YAl3N4 in Cm, Pd on Y's site, an ordered alloy
functional: r2SCAN
remark: this charge state isn't settled
QTAIM charge of the Pd atom with the defect in the +1 charge state: 0.76 e
QTAIM charge of the Pd atom with the defect in the 0 charge state: 0.66 e

alpha-PdCl₂(110), top Pd atom (originally bonded to 4 Cl) carrying 2 hfac (the surface has 2 Cl fewer), surface unit cell of 1.55 nm²
functional: r²SCAN+rVV10
remark: a state may be metastable
Bader partial charge on the palladium atom: 0.89 e
Q_Bader(ligands, total): -1.16 e
displacement of the Pd atom toward the vacuum: 1.22 angstrom
smallest bond length linking the palladium atom to the surface: 2.28 angstrom
number of bonds still linking the Pd atom to the surface: 2